Calculated properties

With ωB97M-V//ωB97X-D3(BJ), we obtain for the gas-phase dissociative electron attachment e⁻ + La(SiMe3)Cl2 → LaCl2⁻ + SiMe3 (remark: not checked against measurements) a thermochemical threshold energy at 0 K of 1.18 eV.

With DD-PBE0 on HSE06 geometries, we obtain for Fe_La in hexagonal lanthanum(III) oxide (charge +1, spin 3, about Cs symmetry, nucleus: O with 1 Fe at 1.91 Å and 3 La at 2.50 to 2.62 Å, 1.91 Å from the atom with the most spin) an isotropic ¹⁷O hyperfine coupling a of -7.63 MHz, an axial ¹⁷O hyperfine coupling b (A∥ = a + 2b) of -0.97 MHz, a quadrupole coupling eQVzz/h of ¹⁷O of -1.67 MHz and a net spin on the atom (in its Voronoi cell) of 0.187 electrons.

Calculations on the C_B-Mg_B associate in h-boron nitride [P63/mmc, No. 194] (at the measured lattice, charge +1, spin 1/2, about C1 symmetry, nucleus: B with 3 N at 1.43 to 1.46 Å, 1.43 Å from the atom with the most spin) with HSE06 (remark: in a test radical the isotropic part was over 25% off the all-electron value) yield a principal ¹¹B hyperfine value (smallest in size) of 1.61 MHz, a principal ¹¹B hyperfine value (middle in size) of -12.6 MHz, a principal ¹¹B hyperfine value (largest in size) of -15.6 MHz and a core-polarization part of the isotropic ¹¹B hyperfine coupling of -0.15 MHz.

With RPBE on r2SCAN geometries, we obtain for cadmium diffusing by the vacancy mechanism in RuTi [Pm-3m, No. 221] (on Ti's site, paired with a vacancy of Ti) (remark: the same calculation in r2SCAN missed its lab check; may not be converged with the cell's size; an upper bound) an activation energy of diffusion at a fixed vacancy concentration of 2.60 eV.

Calculations on one H atom on free-standing graphene with a six-atom hole (one ring) whose 6 rim atoms each carry one H (where it lands) with rev-vdW-DF2 on r2SCAN+rVV10 geometries yield a net spin moment of 0.99 μB.

Calculations on a C atom (in C5H2F6O2; bonded to 3 F and C; one of 2 alike) of reacted hexafluoroacetylacetone (enol) (turned into C6H5F6O2 (with CH3 from the slab, on Si)) on trimethylsilylated α-cristobalite SiO2(101) (2.4 OSiMe3/nm², 2.4 OH/nm²) (coverage 0.61 per nm²) with PBEsol ΔSCF on r2SCAN+rVV10 geometries (remark: not checked against measurements; one of several forms of this termination; other products may be lower) yield a core-level C 1s binding-energy shift (relative to C bonded to 3 F and C in gaseous Hhfac, a mean over 2 such atoms) of -1.72 eV.

Calculations on a C atom (bonded to 3 H and C) of intact adsorbed AlH3(NEtMe2) on hydroxylated (0001) surface of α-Al2O3 with a bridging OH density of 15.3 nm⁻² (coverage 0.73 per nm²) with r2SCAN ΔSCF on r2SCAN+rVV10 geometries (remark: not checked against measurements) yield a core-level C 1s binding-energy shift (relative to C bonded to 3 H and C in gaseous AlH3(NEtMe2)) of -1.04 eV, an initial-state part of the C 1s shift (relative to C bonded to 3 H and C in gaseous AlH3(NEtMe2)) of -0.33 eV and a final-state (screening) part of the C 1s shift (relative to C bonded to 3 H and C in gaseous AlH3(NEtMe2)) of -0.71 eV.

With PBE0-D3(BJ)/SMD//B3LYP-D4, we obtain for water attack that cleaves the Ge–N bond of the oxidized germanium nitride surface model GeF3-NHGe(OH)3 in an aqueous medium (3 further explicit waters, in pure water, an alternative to the lowest path found, associative path) (remark: this method missed its lab check; rough, as a constrained structure stands in for a saddle) a Gibbs energy barrier at 25 °C (largest rise from the reactants or any minimum reached first) of 39.7 kJ/mol.

With RPBE, we obtain for interstitial B at the coincidence interface of tetragonal WSi2(110) with N-terminated TiN(111) (one solute atom per 0.71 nm², matched at 4:9 surface cells, rotated by 0.2°, TiN strained by 1.2% and 0.4%) (remark: the same calculation in r2SCAN missed its lab check; an idealized interface, with no sites tried inside the TiN; the fracture surfaces are metastable) a Rice-Wang change in the work of separation per solute atom (negative if embrittling) (solute on the WSi2 fracture surface) of -0.11 eV.

With r2SCAN+rVV10, we obtain for platinum cluster (n = 2) on a monolayer MoTe2 support (lowest form found, unreacted with the surface) (remark: this method missed its lab check) a binding energy per atom against isolated adatoms (positive if bound) of -0.02 eV, an energy to detach one atom as an isolated adatom of -0.04 eV, an energy per atom relative to the bulk metal of 2.51 eV and a binding energy per atom against free atoms (positive if bound) of 3.60 eV.

With CCSD(T)//ωB97X-D3(BJ), we obtain for the gas-phase ion-pair formation e⁻ + LaH(OEt)2 → LaH(OEt)⁺ + OEt⁻ + e⁻ (remark: not checked against measurements) a thermochemical threshold energy at 0 K of 8.27 eV.

Calculations on an O vacancy near the interface of amorphous La2O3 on amorphous HfO2 (2.2 Å into the amorphous HfO2 from interface 2, at a site bonded to 4 Hf, Fermi level at the VBM of amorphous La2O3, against O2 molecules) with r2SCAN (remark: one site in one model; the defect moves or rebonds away from this site; not converged with the cell's size; a lower structure may be missing; not checked against measurements) yield a formation energy (charge +2) of 0.77 eV.

Calculations on Ni_i in amorphous La2Si2O7 (mean over cells' lowest sites) with PBEsol on r2SCAN geometries (remark: not checked against measurements; a learned potential made the glass; an electronic state is unsure) yield a transition level above valence band (+3/+2) of 0.46 eV and a transition level above valence band (+2/+1) of 1.70 eV.

Calculations on the second intermediate in the aqueous cleavage of the Si-Si bond of Si(SiH3)(OH)2-SiH3 (a cluster model of silicon) by F⁻ (6 further explicit waters, etchant at 1 mol/L, associative path; at this point: with the bond broken and a new group on the center) with ωB97M-V/SMD//B3LYP-D4 yield an intrinsic atomic orbital charge on the central Si of 1.56 e, an intrinsic atomic orbital charge on the leaving Si of -0.26 e and a Si-F Wiberg bond order (new bond) of 0.57.

Calculations on an H atom (of a hydroxyl; nearest O at 0.997 and 1.69 Å; its O has In at 2.08 Å (which has 5 O), In at 2.10 Å (5 O)) at interstitial H (charge +1; as a hydroxyl; nearest metals Zn at 2.5 Å, In at 2.6 Å, In at 2.7 Å, In at 3.1 Å and Zn at 3.1 Å) in indium zinc oxide (amorphous, 2 In per 1 Zn) with r2SCAN (remark: such values missed their lab check, which had only other elements; a learned potential made the glass; includes a lasting rearrangement of the glass) yield a quadrupole coupling C_Q of ²H of 0.199 MHz and a field-gradient asymmetry η of 0.11.

With HSE06, we obtain for the B_Mg-N_O associate in MgO (magnesia) [Fm-3m, No. 225] (charge +1, spin 1/2, about Cs symmetry) (remark: this charge is never the stable one) a net spin on all the B atoms of -0.01 electrons, a net spin on all the Mg atoms of 0.03 electrons, a net spin on all the N atoms of 0.76 electrons and a net spin on all the O atoms of 0.22 electrons.

With rev-vdW-DF2, we obtain for atomic hydrogen adsorbed on the Si-terminated (111) surface of CoSi2 with 5.4 preadsorbed cobalt atoms per nm² (1.12 nm² cell) (remark: this method missed its lab check on clean surfaces) a formation energy (against H2(g)) of -0.25 eV and a change in adsorption energy from the clean surface (positive if weaker) of 0.10 eV.

With r2SCAN, we obtain for AuAl2 [Fm-3m] (fluorite-type structure, in shear on (001) along [110], other stresses relaxed) (remark: past the first instability in r2SCAN) a volume change (at 14% shear strain) of -0.1 %, a volume change (at 17.5% shear strain) of 0.0 %, a volume change (at 21% shear strain) of 0.0 %, a volume change (at 22.8% shear strain) of 0.2 %, a volume change (at 24.5% shear strain) of 0.4 % and a volume change (at 26.2% shear strain) of 0.6 %.

With harmonic transition-state theory on r2SCAN+rVV10//rev-vdW-DF2, we obtain for Si3H8* dissociation to SiH3SiHSiH3* + H* on the (110) face of Si-terminated Mo3Si carrying 3.0 CO per nm² (1.35 nm² cell) (remark: the same calculation in rev-vdW-DF2 missed its lab check on clean surfaces' barriers) a log10 of the reaction probability per collision from the gas (300 °C, if the layer doesn't block it) of 0.0.

Calculations on the thermal ALD cycle WF6 / purge / B2H6 / purge for W on W(110) (doses: 10 Pa for 2 s then 100 Pa for 10 s, with 5 s purges) with a mean-field microkinetic model on optB88-vdW//rev-vdW-DF2 (worse than guessing on published processes) (remark: this model missed its lab check; no growth of W, with solid B favoured; that may be false, as this functional puts deposition too far uphill) yield a net W growth per cycle (100 °C) of 0.00 atoms/nm².

Calculations on an additional atom of tungsten in VN (vanadium mononitride) [P-6m2, No. 187] (having taken the site of one V, which it pushed off) with r2SCAN yield a Bader charge of W of 1.67 e, a magnetic moment of W of 0 μB, a relaxation volume of 22.7 Å³, a shortest W-N distance of 2.06 Å and a shortest W-V distance of 2.67 Å.

With HSE06 on r2SCAN geometries, we obtain for an O atom (neighbours Ga at 1.87 Å (which has 3 O), In at 2.14 Å (5 O), In at 2.28 Å (6 O), In at 2.49 Å (5 O); 2.58 Å from the defect) at an O vacancy with one H 3.4 Å away (charge 0; as H on metal; the missing O was bonded to 2 In and 2 Ga; the metals nearest to the vacant site are Ga at 1.9 Å, In at 2.0 Å, Zn at 2.2 Å, Ga at 2.9 Å and Zn at 3.7 Å) in amorphous indium gallium zinc oxide with an atomic ratio of In:Ga:Zn = 3:2:1 (remark: a learned potential made the glass; this form is never the stable one in HSE06) a net s spin on the atom (in its PAW sphere) of 0.009 electrons and a net p spin on the atom (in its PAW sphere) of 0.126 electrons.

With binary-encounter-Bethe (BEB) theory on G0W0 levels//ωB97X-D3(BJ), we obtain for gaseous BaI (name: barium monoiodide) (remark: not checked against measurements; too low, as an outer core shell is left out) a total electron-impact ionization cross section at 50 eV of 12.9 Å², a total electron-impact ionization cross section at 70 eV of 11.7 Å², a total electron-impact ionization cross section at 100 eV of 10.1 Å², a total electron-impact ionization cross section at 200 eV of 6.77 Å², a total electron-impact ionization cross section at 500 eV of 3.51 Å² and a total electron-impact ionization cross section at 1000 eV of 2.02 Å².

With ωB97M-V without VV10//ωB97X-D3(BJ), we obtain for gaseous FeCpEt(CO)2 (name: dicarbonyl(cyclopentadienyl)(ethyl)iron) (remark: not checked against measurements) a mean static electronic polarizability of 19.5 Å³.

Calculations on Au_i in amorphous Hf41Si11N48 (relaxed from the largest voids, mean over sites) with r2SCAN (remark: a learned potential made the glass) yield a Bader charge of Au (at rest) of -1.35 e, a Bader volume of Au (at rest) of 27.2 Å³, a magnetic moment of Au (at rest) of 0 μB and a distance from Au to its nearest atom (at rest) of 2.54 Å.

Calculations on the elementary step WO2Cl* → WO2* + Cl* on the Si termination of tetragonal WSi2(112) at 12.9 nm⁻² O precoverage (1.24 nm² cell) with harmonic transition-state theory on r2SCAN+rVV10//rev-vdW-DF2 (remark: the same calculation in rev-vdW-DF2 missed its lab check on clean surfaces' barriers; the surface itself rearranges; the layer rearranges into a higher form than its reference, and a lower one may exist; the saddle has no imaginary mode on a rigid slab; may include a further rebuilding of the surface) yield a log10 of the forward rate constant in s⁻¹ (200 °C) of 8.9, a log10 of the forward rate constant in s⁻¹ (300 °C) of 9.5, a log10 of the forward rate constant in s⁻¹ (400 °C) of 9.9 and a log10 of the backward rate constant in s⁻¹ (300 °C, per site at unit coverages) of 9.9.

Calculations on Cu_Ga near the a-Al2O3/a-InGa3Zn2O8 interface (0.4 Å into the amorphous InGa3Zn2O8 from interface 1, at a site bonded to 4 O) with HISS (remark: one site in one model; includes a wider rearrangement of the stack) yield an effective correlation energy U (charge 0) of -0.24 eV.

Calculations on the aqueous conversion of [Cu(H2O2)(O2)(H2O)4]⁺ (octahedral, triplet, ligand bound by 1 O and 1 OH, protonated at O and coordinated O) to [Cu(H2O2)(O2)(H2O)3]⁺ (octahedral, singlet, ligand bound by 2 O and 1 OH, protonated at O and coordinated O) (balanced by liquid water; ligand, in any protonation state: peroxide) with LC-ωPBE-D3(BJ)/SMD//B3LYP-D4 with no outer waters (remark: not checked against measurements; a ligand is largely a radical, so the oxidation state is only formal) yield a standard Gibbs energy change at 25 °C of 62.1 kJ/mol.

With r2SCAN on r2SCAN+rVV10 geometries, we obtain for the reaction Si-O + H2 → Si-H + H-O of one molecule with one Si-O bond in BSG (Si30B8O72, B:Si = 4:15) (at one 1.63 Å bond picked for a low transition state and for a low product, with the attacked Si bonded to 4 O, and the leaving O to 1 B and 1 Si at an angle of 137° to the bond) (remark: the same calculation in r2SCAN+rVV10 missed its lab check on reaction energies; the glass is a bond-switching model) a reaction energy (from the free gas and the empty glass, negative if favourable) of 0.59 eV.

Calculations on N elimination from adsorbed HCN to adsorbed CH on Si-terminated NbSi2(10-12) already carrying 2.0 N/nm² (1.53 nm² cell) with RPBE//rev-vdW-DF2 (remark: not checked against measurements; the surface itself rearranges; the search may have missed a lower arrangement of the layer) yield a reaction energy (each species adsorbed separately) of -0.74 eV.

Calculations on potassium diffusing by the vacancy mechanism in TaSi2 (tantalum disilicide) [P6222, No. 180] (on Si's site, paired with a vacancy of Si, rich limits set by the pure elements or spontaneous vacancies, ignoring other compounds) with RPBE on r2SCAN geometries (remark: the same calculation in r2SCAN missed its lab check; diffusion in real samples may be far faster) yield an activation energy of diffusion with equilibrium vacancies (Ta-rich) of 1.71 eV and an activation energy of diffusion with equilibrium vacancies (Si-rich) of 2.38 eV.

With r2SCAN, we obtain for the C_O-H_i associate in bixbyite indium sesquioxide (net spin 1 μB at charge 0 and 0 μB at charge -1) (remark: one charge is never the lowest (negative U); such values missed their lab check) a relaxation energy (charge 0, from the geometry of charge -1) of 0.71 eV, a Huang Rhys factor (charge 0, from the geometry of charge -1) of 19, an effective phonon energy (charge 0, along the 0/-1 configuration coordinate) of 30 meV, a relaxation energy (charge -1, from the geometry of charge 0) of 0.85 eV, a Huang Rhys factor (charge -1, from the geometry of charge 0) of 21 and an effective phonon energy (charge -1, along the 0/-1 configuration coordinate) of 35 meV.